DFT results

Within r2SCAN meta-GGA, vacancy-trapped chlorine in niobium (space group Im-3m) (equilibrium vacancies, 1 bar HCl + 1 bar H2, compound formation excluded) (remark: not checked against measurements) is found to have a log10 of the solubility in Cl atoms per host atom (100 °C) of -29.3, a log10 of the solubility in Cl atoms per host atom (400 °C) of -18.0 and a log10 of the solubility in Cl atoms per host atom (800 °C) of -12.6.